{"formula": "diamond cubic Si", "case": "Ga_Si-Mn_i associate, charge 0, spin 2, about Cs symmetry, nucleus: Si with 4 Si at 2.34 to 2.43 Å and 1 Mn at 2.45 Å, 2.45 Å from the atom with the most spin", "xc": "DFT-HSE06", "spin-up minus spin-down electron count in the atom's Voronoi cell [electrons]": 0.024, "s-orbital spin population in the atom's PAW sphere [electrons]": -0.007, "p-orbital spin population in the atom's PAW sphere [electrons]": 0.009}
{"formula": "fluorinated (001)-oriented m-HfO2 slab with 7.6 bridge-bonded F atoms per nm²", "case": "intact adsorbed CF4, 0.95 nm⁻² coverage", "xc": "r2SCAN on r2SCAN+rVV10 geometries", "remark": "one of several forms of this termination; the surface is metastable, as it has a lower form", "vacuum level with the adsorbate relative to that of the adsorbate-free surface [eV]": -0.34}
{"formula": "hexagonal Ru", "sg": "P6_3/mmc, hexagonal", "case": "pair of boron and hydrogen interstitials, 96-site cell, pair separation 2.72 Å, 2 common host neighbours, B with 6 and H with 6 Ru neighbours", "xc": "DFT-r2SCAN", "change in relaxation volume upon pair formation [Å³]": -0.1, "largest shift in position of any host atom [angstrom]": 0.13, "net Bader charge of boron [e]": -0.04, "d_min(B-Ru) [angstrom]": 2.02, "net Bader charge of hydrogen [e]": -0.20, "d_min(H-Ru) [angstrom]": 1.92}
{"formula": "adsorbed ScBr3 on Al3Sc(111) (mixed Al/Sc termination, H precoverage 10.3 nm⁻²)", "case": "1.16 nm² of surface per periodic cell", "xc": "rev-vdW-DF2", "ΔΦ_ads [eV]": 0.80, "harmonic ν_max of the adsorbate [cm^-1]": 262}
{"formula": "α-Al2O3", "case": "Au_Al center, charge +1, spin 1/2, about C1 symmetry, nucleus: O with 3 Al at 1.87 to 2.02 Å and 1 Au at 1.98 Å, 1.98 Å from the atom with the most spin", "xc": "r2SCAN on HSE06 geometries", "quadrupolar coupling constant χ of oxygen-17 [MHz]": -7.59, "spin-up minus spin-down electron count in the atom's Voronoi cell [electrons]": 0.027}
{"formula": "tetragonal BaO3Ti", "sg": "P4mm, tetragonal", "case": "tetragonal perovskite phase, stretched along [101] under uniaxial stress", "xc": "DFT-r2SCAN", "remark": "in r2SCAN the structure is unstable, or nearly so, even before it's strained; on a coarse k-mesh that may miss the band edges", "energy gap E_g at the strain of maximum r2SCAN stress [eV]": 3.54}
{"formula": "reaction Ni(dmap)2* → Ni(CH3N(CH3)CH2C(CH3)O)(dmap)* + H* on Al/Ni-terminated NiAl(110) precovered with 4.9 Al(CH3) per nm²", "case": "1.64 nm² cell, dmap: 1-dimethylamino-2-propoxide", "xc": "rev-vdW-DF2", "remark": "this method missed its lab check on clean surfaces' barriers; the barrier may be too high, as the path starts above the reactants' lowest state; the clean surface's cell may differ in width", "coverage-induced shift of the transition-state energy from its clean-surface value, both relative to the gas phase [eV]": 0.78}
{"formula": "(10-10) α-quartz SiO2 bearing 7.6 vicinal OH groups per nm²", "case": "etch step (*O)2SiF2 + Cl2(g) → (*O)SiClF2 + *OCl (Cl2 breaking the Si-O back bond; once the site has reacted with 1 HF), computational cell spanning 1.31 nm² in the surface plane", "xc": "rev-vdW-DF2//r2SCAN+rVV10", "remark": "not checked against measurements", "energy of adsorption before reaction (negative = favourable) [eV]": -0.34, "product energy relative to the separated reactants [eV]": 1.94, "relative energy of the product at the best site found (separated reactants as zero) [eV]": 1.59}